Calculated properties

When Bi₄VNa₈ (#227) is calculated with DFT-PBE, the mean atomic volume is 32.1 Å^3/atom.